DFT results

Ba$_2$Cu$_2$HfSe$_5$ [No. 12], (010) facet, terminated by Ba$_2$Cu$_2$HfSe$_5$ over Ba$_2$Cu$_2$HfSe$_5$, from the bulk band edges; r2SCAN+rVV10; electron affinity χ: 3.67 eV
ordered Sn$_{0.75}$Ge$_{0.25}$O$_2$ [No. 71], (001) facet, terminated by 2 O over Sn$_3$GeO$_4$, from the bulk band edges; DFT (r2SCAN); electron affinity χ: 6.18 eV
Co2FeO4 [Imma], (001) surface, ending in half a plane of Co over 2 O, from the bulk band edges; r2SCAN+U; electron affinity χ: 3.43 eV
AlVO3 [P-1], (100) surface, ending in O over O and AlV, from the bulk band edges; r2SCAN+U; electron affinity χ: 3.50 eV
RbCd(CO3)F [P-6m2], (0001) surface, ending in RbF over CdCO3, from the bulk band edges; hybrid DFT (HSE06); electron affinity χ: 1.54 eV
HgTe (mercury telluride) [No. 154], (11$\bar{2}$0) facet, terminated by Hg (out of 3 Hg) over 2 Te and 3 Hg, from the bulk band edges; r2SCAN+rVV10; electron affinity χ: 4.23 eV; vs experiment: HgTe (F-43m): electron affinity = 5.5 eV
Sr$_2$Cu$_3$O$_4$Br$_2$ [No. 139], (001) facet, terminated by half a plane of Br over Sr, from the bulk band edges; DFT (r2SCAN); electron affinity χ: 5.35 eV
Bi3ScSe6 [P21/m], (001) surface, ending in Se over Se, Bi and Bi, from the bulk band edges; hybrid DFT (HSE06); electron affinity χ: 4.75 eV
AgHfO(PO$_4$) [No. 15], (11$\bar{1}$) facet, terminated by Ag over 2 O, from the bulk band edges; hybrid DFT (HSE06); electron affinity χ: 3.24 eV
BaZnF$_4$ (barium zinc fluoride) [No. 36], (100) facet, terminated by BaZnF$_4$ over BaZnF$_4$, from the bulk band edges; DFT (r2SCAN); electron affinity χ: 1.08 eV
Sr$_3$Cu$_2$Sc$_2$O$_5$S$_2$ [No. 139], (103) facet, terminated by half a plane of Sr over S, from the bulk band edges; hybrid DFT (HSE06); electron affinity χ: 1.06 eV
NaGaH3BP2O10 [C2/c], (10-1) surface, ending in half a plane of O over P, HO, O, half a plane of O and O, from the bulk band edges; DFT (r2SCAN); electron affinity χ: 4.29 eV
RuAl$_2$ [No. 70], (001) facet, terminated by RuAl$_2$ over RuAl$_2$, from the bulk band edges; hybrid DFT (HSE06); electron affinity χ: 3.53 eV
Cu$_2$MgSiSe$_4$ [No. 121], (105) facet, terminated by Se over Cu, Si, Se and Se, from the bulk band edges; DFT (r2SCAN); electron affinity χ: 3.86 eV
Ca$_2$Ru$_2$O$_7$ [No. 46], (010) facet, terminated by half a plane of O over half a plane of Ca$_2$Ru$_2$, half a plane of O and O, from the bulk band edges; hybrid DFT (HSE06); electron affinity χ: 4.71 eV
Fe2P2O7 [P-1], (010) surface, ending in 2 O over Fe, from the bulk band edges; r2SCAN+U; electron affinity χ: 2.17 eV
SrYCuSe$_2$S [No. 63], (011) facet, terminated by Cu over Se, from the bulk band edges; DFT (r2SCAN); electron affinity χ: 4.09 eV
Tm$_2$MgSe$_4$ [No. 227], (111) facet, terminated by half a plane of Tm over Mg, from the bulk band edges; hybrid DFT (HSE06) (remark: 4f levels left out); electron affinity χ: 3.26 eV
CuGaTeSe [Cc], (110) surface, ending in Te over Ga, from the bulk band edges; hybrid DFT (HSE06); electron affinity χ: 3.94 eV
BaSrNb$_4$O$_{12}$ (SBN50) [No. 123], (211) facet, terminated by half a plane of O over 2 Nb, from the bulk band edges; DFT (r2SCAN); electron affinity χ: 4.84 eV
mcbirneyite (copper(II) orthovanadate), (010) facet, terminated by half a plane of Cu over O, from the bulk band edges; hybrid DFT (HSE06); electron affinity χ: 4.69 eV
Ba$_7$B$_4$S$_{13}$ [No. 15], (110) facet, terminated by half a plane of Ba$_2$S$_2$ over S, from the bulk band edges; hybrid DFT (HSE06); electron affinity χ: 2.77 eV
Hg$_2$CdS$_3$ [No. 9], (010) facet, terminated by HgCdS$_2$ over HgCdS$_2$, from the bulk band edges; hybrid DFT (HSE06); electron affinity χ: 5.39 eV
ordered Ga$_{0.25}$Al$_{0.75}$P [No. 215], (100) facet, terminated by Ga (out of GaAl) over 2 P, from the bulk band edges; DFT (r2SCAN); electron affinity χ: 3.58 eV